- CdPb5S3Te3 in No. 156: DFT (PBEsol) cell volume per atom 28.2 Å³ per atom